First-principles data

SnS-type SnGeSeTe monolayer with Ge and Se on top and Sn and Te on the bottom, polar initial guess, then relaxed
functional: PBEsol
remark: not checked against measurements; another form is lower than the polar one
cation effective charge over the full polar displacement: 5.0 e

Janus monolayer Pb2STe of SnS type with Pb–S in the top sublayer and Pb–Te in the bottom sublayer, polar initial guess, then relaxed
functional: PBEsol
remark: not checked against measurements
cation effective charge over the full polar displacement: 4.2 e